Calculated properties

| Crystal | Symmetry | System | Theory | Remark | Result |
|---|---|---|---|---|---|
| In₄IrBa | Pmma, #51 | r2SCAN structure, axes b < c < a | HSE06 + Boltzmann transport with a constant relaxation time | the same calculation in r2SCAN missed its lab check on Hall coefficients for a constant mean free path | ordinary weak-field Hall coefficient at 295 K (negative if electron-like) (field along a) 8.95 ×10⁻¹⁰ m³/C; ordinary weak-field Hall coefficient at 295 K (negative if electron-like) (field along b) 14.6 ×10⁻¹⁰ m³/C; ordinary weak-field Hall coefficient at 295 K (negative if electron-like) (field along c) 7.35 ×10⁻¹⁰ m³/C; ordinary weak-field Hall coefficient at 295 K (negative if electron-like) (averaged over directions) 10.3 ×10⁻¹⁰ m³/C |
| rock-salt HfN | Fm-3m | - | PBEsol + Boltzmann transport with electron-phonon scattering | the same calculation in r2SCAN missed its lab check on Hall coefficients for a constant mean free path | ordinary weak-field Hall coefficient at 295 K (negative if electron-like) -1.31 ×10⁻¹⁰ m³/C; phonon-limited Hall mobility at 295 K 12 cm²/(V s) |